Computed values

MgAuZn₂Se₄ [I4̄2m]
functional: PBEsol
energy of formation: -0.53 eV/atom

VPtGe [P21/m]
functional: vdW-DF-cx
energy of formation: -0.40 eV/atom

KHgBiBr₃Cl₃ [P1]
functional: SOGGA
remark: doubtful: it includes the strain energy of another functional's geometry
energy of formation: -1.05 eV/atom

Sr₂Pd₃Ge [R3̄m]
functional: rev-vdW-DF2
energy of formation: -0.70 eV/atom

YScPdPt [Amm2]
functional: PET-OMat-S (machine-learned potential)
energy of formation: -1.05 eV/atom

PtNb₂S₄Se₂ [C2/m]
functional: BEEF-vdW
energy of formation: -0.82 eV/atom

LuAuSi [P6₃/mmc]
functional: WC
energy of formation: -0.77 eV/atom

Lu₄SnC₂As [P6̄m2]
functional: PET-OMat-S (machine-learned potential)
energy of formation: -0.73 eV/atom